| Crystal | Symmetry | Case | Method | Volume [Å3/atom] |
|---|---|---|---|---|
| orthorhombic FeMnNi | Fmm2 | +1% [100] uniaxial strain | PET-OMat-S (machine-learned potential) | 11.3 |